Simulation summary

* sodium beryllium arsenide NaBe2As2 in #139, wavelength: 633, thickness: 10: PBEsol, from the optical spectrum plasma energy of the free electrons 5.23 eV
* Ca2Mg17 in R-3m, wavelength: 350, thickness: 10: PBEsol, from the optical spectrum plasma energy of the free electrons 4.36 eV
* Zr2CBr2 MXene: r2SCAN, from the optical spectrum plasma energy of the free electrons 2.24 eV
* strontium gallium silicide SrGaSi in #187: r2SCAN+rVV10, from the optical spectrum plasma energy of the free electrons 4.14 eV
* rubidium rhodium phosphide RbRh2P2 in #139, wavelength: 633, thickness: 10: r2SCAN+rVV10, from the optical spectrum plasma energy of the free electrons 3.48 eV
* lutetium cobalt nickel phosphide LuCoNi3P2 in #31, wavelength: 633, thickness: 10: r2SCAN, from the optical spectrum plasma energy of the free electrons 1.75 eV
* LiMg2In2 in Cmcm, wavelength: 300, thickness: 10: PBEsol, from the optical spectrum plasma energy of the free electrons 5.75 eV
* Ba2Mg17 intermetallic in #166: r2SCAN, from the optical spectrum plasma energy of the free electrons 3.31 eV
* NbTe in Fm-3m, wavelength: 633, thickness: 10: r2SCAN, from the optical spectrum plasma energy of the free electrons 6.74 eV
* YSb2Te in P4/nmm: r2SCAN+rVV10, from the optical spectrum plasma energy of the free electrons 5.86 eV
* ZnSc2Te5 in P3m1, wavelength: 1550, thickness: 10: PBEsol, from the optical spectrum plasma energy of the free electrons 3.14 eV
* yttrium bismuth telluride YBiTe8 in #99: r2SCAN, from the optical spectrum plasma energy of the free electrons 6.70 eV
* BaAgSn in P63/mmc: r2SCAN+rVV10, from the optical spectrum plasma energy of the free electrons 3.86 eV
* CuGaAl intermetallic in #216, wavelength: 350, thickness: 10: r2SCAN, from the optical spectrum plasma energy of the free electrons 8.41 eV
* CaRhIn4 in Pmma: r2SCAN, from the optical spectrum plasma energy of the free electrons 3.67 eV
* barium aluminum germanide BaAl6Ge2 in #123, wavelength: 532, thickness: 10: PBEsol, from the optical spectrum plasma energy of the free electrons 5.93 eV
* YBrF in P4/nmm: r2SCAN+rVV10, from the optical spectrum plasma energy of the free electrons 2.00 eV
* rubidium platinum boride RbPt2B2 in #12, wavelength: 633, thickness: 10: PBEsol, from the optical spectrum plasma energy of the free electrons 3.29 eV
* Mg2Rh5BeB2 in P4/mbm: r2SCAN, from the optical spectrum plasma energy of the free electrons 4.89 eV
* zirconium niobium carbide ZrNbC in #62, wavelength: 450, thickness: 10: PBEsol, from the optical spectrum plasma energy of the free electrons 3.31 eV
* Pd9HgTlPb intermetallic in #107: r2SCAN, from the optical spectrum plasma energy of the free electrons 3.40 eV
* potassium strontium platinum phosphide KSrPt2P2 in #164: r2SCAN+rVV10, from the optical spectrum plasma energy of the free electrons 5.66 eV
* potassium copper phosphide KCuP in #194: r2SCAN+rVV10, from the optical spectrum plasma energy of the free electrons 4.62 eV
* lutetium zinc nitride Lu5Zn2N5 in #139: r2SCAN+rVV10, from the optical spectrum plasma energy of the free electrons 3.48 eV